Simulation summary

With HSE06 hybrid DFT, we obtain for orthorhombic Ca3Cu2Ga9 (No. 71) a D(E) averaged from about 0.4 eV below to about 0.4 eV above E_F of 0.202 states/eV per atom.